orthorhombic TiVO4 (Cmmm, #65) by r2SCAN meta-GGA (remark: doubtful: it includes the strain energy of another functional's geometry) → relative energy E_rel (reference: I41md ordering) 15.79 meV per atom
cubic SrNi3O4 (Pm-3n, #223), in the unit cell of CaNi3O4 by HSE06 hybrid DFT → total magnetic moment per atom 0.00 μB/atom
monoclinic Ba3Ag2Bi4 (C2/m, #12), in the unit cell of Ba3Ag2Sb4 by PET-MAD-S 1.6 (machine-learned potential) (remark: doubtful: a control may not isolate what it is meant to, or may not be quite as described) → Voigt–Reuss–Hill shear modulus 7.92 GPa, aggregate Young's modulus Y (VRH) 21.65 GPa
triclinic CuHg2GaSe3S (P1, #1) by r2SCAN meta-GGA → relative energy vs. the Cm ordering with 67% heteroatomic pairs -15.32 meV per atom
monoclinic Ir5Pt3Ni2 (Cm, #8), Cm atomic arrangement with 48% mixed pairs by r2SCAN meta-GGA → density 19.90 g/cm3, mean NN distance 2.612 Å, a-axis length 21.73 Å, b lattice parameter 2.719 Å, c 4.710 Å, β (conventional cell) 93.91 degrees
tetragonal Hf2Pt2Co2ZnGa (P-4m2, #115), +1.5% [110] uniaxial strain by r2SCAN meta-GGA → total magnetic moment per atom 0.38 μB/atom
monoclinic Hf2ZrO (Cc, #9), biaxial ε∥ = -0.5%, (001) plane by r2SCAN meta-GGA → a-axis length 9.636 Å, b lattice parameter 5.583 Å, c 6.075 Å, density 11.13 g/cm3, mean NN distance 2.243 Å, minimum first-shell distance around O 2.231 Å
rhombohedral ZrV2CrC4 (R3m, #160) by r2SCAN meta-GGA → theoretical bandgap energy 0.00 eV
tetragonal K2CaH4 (I4/mmm, #139) by PET-MAD-S 1.6+D3(BJ) (machine-learned potential) → lowest ω_opt(Γ) (< 0 if imaginary) 87.97 cm^-1
tetragonal Ba2Mg3Sb2O2 (I4/mmm, #139) by rMS-RPBEl → electron effective mass m* 0.27 m_e
trigonal NbWMoTe6 (P3m1, #156) by rVV10 → ΔEf -0.17 eV per atom
tetragonal BaSrPt (P4/nmm, #129) by r2SCAN meta-GGA → mean atomic volume 34.7 Å³ per atom